First-principles data

Formula	Symmetry	System	Theory	Remark	Result
uncovered (110) face of molybdenum	-	surface Mo atom (bonded to 10 Mo, and to S of the adsorbate; 0.1 Å above the adsorbate-free surface's top heavy atom; one of 2 alike) beside intact adsorbed HexSH, adsorbate coverage of 0.89 per nm²	r2SCAN+rVV10	at best metastable, as a reacted form is lower	min. Mo-Mo bond distance 2.69 Å; upper end of the Mo–Mo bond-length range 3.17 Å; distance from surface Mo to the bonded S atom of the adsorbate 2.44 Å
Si	-	pair made of a monovacancy and a substitutional C impurity, most favourable atomic arrangement for each defect charge	HSE06	it may have changed its form	strain-induced shift in formation energy for the lowest-energy defect orientation, uniaxial stress along [110], -1% strain, q = +1, E$_{F}$ = E$_{VBM}$ -161 meV
ZnInGaO4	R3m	W on In's site, ordered model, charge +3, no free-carrier scattering, 1e20 defects/cm³, averaged over directions	PBEsol (partly with r2SCAN force constants) + T-matrix and Boltzmann transport	the same calculation in r2SCAN missed its lab check on dopants that give free carriers; the defect's scattering is probably a little low; the change in the bonds probably reaches beyond the atoms calculated; the real, disordered material conducts heat much less well; probably a little high, from the phonon mesh	decrease in the lattice contribution to the thermal conductivity at 300 K 36 %; thermal resistivity increment ΔW (300 K) 24 m K/kW
reaction Ru(tmm)(CO)3(g) + 2 O3(g) → Ru(s) + 2 CO2(g) + 5 CO(g) + 3 H2(g)	-	tmm: trimethylenemethane	ωB97M(2) with measured sublimation enthalpies	the same calculation in ωB97M-V missed its lab check	ΔH$_{rxn}$(298 K) -12.89 eV
monoclinic HfO2	P21/c	As on O's site, on the O site with 3 Hf neighbours at a mean 2.08 Å, net spin 1 μB at charge +2 and 0 μB at charge +1, in a metastable form at charge +1	DD-r2SCAN	it has rearranged away from the named sites; one charge is never the lowest (negative U); such barriers missed their lab check, and real ones can be far lower	electron capture barrier E$_{b}$ (classical, CCD, initial charge state q = +2) 1.64 eV; electron capture barrier from Marcus theory (initial charge state +2) 1.56 eV
gas-phase dissociative ionization e⁻ + AlPhCl → AlPh⁺ + Cl + 2 e⁻	-	-	r2SCAN-D4//ωB97X-D3(BJ)	not checked against measurements	thermodynamic energy threshold E$_{thr}$ at 0 K 11.26 eV
a-SiO$_{2}$ (4.1 OH/nm²)	-	bis(cyclopentadienyl)dimethylhafnium adsorbed on a full inhibitor layer of trimethoxy(propyl)silane (bound by Si(nPr)(OMe)3 + H* → SiC5H13O2* + CH4O; 2.8 per nm²), less one molecule per cell,, A = 1.45 nm² per cell	HSE06-D3(BJ)//r2SCAN+rVV10	not checked against measurements; one patch of a glass that a learned potential made; the slab has a lower form	adsorption energy of the intact molecule, negative when bound -0.84 eV
a-Al$_{2}$O$_{3}$ (7.2 OH/nm²)	-	reaction [C2H5O]* + Mo(NtBu)2(NMe2)2 → NMe2* + [C2H5O]Mo(NtBu)2(NMe2) (Mo(NtBu)2(NMe2)2 = bis(tert-butylimido)bis(dimethylamido)molybdenum) at a full inhibitor layer of ethanol (bound by EtOH + OH* → C2H5O* + H2O; 5.4 per nm²), at a gas pressure of 10 Pa, in a 1.11 nm² simulation cell	transition-state theory on optB88-vdW//r2SCAN+rVV10	not checked against measurements; in the adsorbed product the ligand only bridges to the surface; one patch of a glass that a learned potential made; the slab has a lower form; with estimated vibrations	250 °C desorption rate constant of the gaseous product, as log10(k/s⁻¹) 11.6
clean (111) facet of Cu	-	reaction pyridine → C5H4N* + H* (by C-H scission), A = 0.88 nm² per cell	r2SCAN+rVV10	-	C–H separation at the saddle point for the bond that breaks 1.57 Å; lower bound on the magnitude of the imaginary vibrational frequency at the transition state 1014 cm⁻¹; zero-point correction to the TS energy referenced to the separated reactants -0.17 eV
clean (110) facet of W	-	reaction Hf(NMe2)4 → C8H23HfN4* + H* (by C-H scission; Hf(NMe2)4 = tetrakis(dimethylamido)hafnium) at a full inhibitor layer of chlorotrimethylsilane (bound by SiMe3Cl → SiC3H9* + Cl*; 2.0 per nm²), A = 1.48 nm² per cell	r2SCAN+rVV10	not checked against measurements; a product has no bond to the surface, and might desorb; the inhibitors move aside, over an unknown barrier	E(adsorbed products) − E(separated reactants) -0.34 eV
Co–Kr pair (neutral atoms, isolated)	-	state: lowest found, energy reference: free atoms	scalar-relativistic LDA	not checked against measurements	E$_{int}$ at R = 0.25 Å 9945.8 eV; E$_{int}$ at R = 0.3 Å 6578.2 eV; E$_{int}$ at R = 0.35 Å 4366.9 eV; E$_{int}$ at R = 0.4 Å 2989.8 eV; E$_{int}$ at R = 0.45 Å 2131.1 eV; E$_{int}$ at R = 0.5 Å 1561.8 eV
amorphous In-Ga-O with In:Ga = 1:1	-	In atom (neighbours O at 2.09, 2.14, 2.22, 2.22, 2.26 and 2.27 Å; nearest metal In at 3.26 Å), sample 3, generated by quenching, no defect introduced	r2SCAN ΔSCF	not checked against measurements; a learned potential made the glass	core-electron binding energy shift ΔCEBE of In 3d from the In mean in the defect-free film -0.21 eV
reaction WCl$_{3}$(NH$_{2}$)(g) + e⁻ → WCl$_{2}$(NH$_{2}$)(g) + Cl⁻(g)	-	-	B2GP-PLYP-D3(BJ)//ωB97X-D3(BJ)	not checked against measurements	thermodynamic energy threshold E$_{thr}$ at 0 K 0.32 eV
rearranged clean β-Ga$_{2}$O$_{3}$(010) + 0.7 adsorbed HBr per nm²	-	surface area of 1.37 nm² per cell	r2SCAN+rVV10	from a provisional projection	ICOHP(Br-Ga), mean for added Br bonded to 1 Ga -6.34 eV; average covalent bond order ICOBI between Br and Ga for newly added Br bonded to 1 Ga 0.89
gas-phase dissociative ionization e⁻ + GeMe3(iPr) → GeMe2(iPr) + CH3⁺ + 2 e⁻	-	-	ωB97M-V//ωB97X-D3(BJ)	not checked against measurements	thermodynamic energy threshold E$_{thr}$ at 0 K 13.18 eV
clean (111) facet of Pt	-	reaction MoF6 → MoF5* + F*, A = 1.07 nm² per cell	rev-vdW-DF2//r2SCAN+rVV10	not checked against measurements; its electronic state is in doubt	E(adsorbed products) − E(separated reactants) 0.51 eV
gas-phase silylation WH2Cp2 + Si2H6 → WH(SiH3)Cp2 + SiH4	-	-	ωB97X-D3(BJ)	-	length of the new tungsten–silicon bond in the first reaction product 2.52 Å; W–Si Mayer bond order in the first product (new bond) 0.95; partial atomic charge (Hirshfeld) on W in product 1 0.15 e; d(Si–H) of the new bond in the second product 1.48 Å; Mayer bond order between the newly bonded Si and H atoms in the second product 0.96; Hirshfeld charge on Si in the second product 0.29 e
β-Si$_{3}$N$_{4}$(0001) bearing 6.0 NH$_{2}$ groups and 6.0 NH groups per nm²	-	reaction N-SiH2Cl* + H → N-SiHCl* + H2 (hydrogen abstraction by a radical; following N-H* + SiH2Cl2 → N-SiH2Cl* + HCl; the grafted Si is bonded to one NH of the surface), A = 1.50 nm² per surface cell	rev-vdW-DF2//r2SCAN+rVV10	not checked against measurements	E$_{ads}$ before reaction (negative = bound) -0.11 eV; overall reaction energy, from separated reactants to separated products -0.78 eV; reaction energy from separated reactants to adsorbed products, before desorption -0.83 eV; E$_{des}$ (product) 0.06 eV
Zn(C$_{2}$H$_{8}$N$_{2}$)(H$_{2}$O)$_{4}$²⁺ (aq)	-	octahedral, singlet, ligand bound by 2 amine N; ligand, in any protonation state: ethylenediamine	ωB97M-V/SMD//B3LYP-D4 with no outer waters	-	HOMO energy -10.346 eV; lowest virtual orbital energy ε$_{L}$ (possibly a diffuse state) 0.427 eV; continuum solvation energy -844.1 kJ/mol; μ (center-of-mass origin) 5.54 D